With DD-RSH-CAM, we obtain for Li on Ga's site in Ga3AlP4 [P-43m] (an ordered alloy) (remark: this charge state isn't settled) a nearest-neighbour Li–Ga distance, charge state +4 of 2.47 Å and an off-center displacement of Li (charge state +4) of 2.38 Å.